Task: estimate the PBE0-D3(BJ) result for gaseous ReH(CO)5.
Answer: coordination bond length Re-H, central atom to ligand 1.726 Å, coordination bond length Re-C, central atom to ligand 1.989 Å, central Re atomic charge from intrinsic atomic orbitals 0.39 e and net Bader charge on the Re center 1.28 e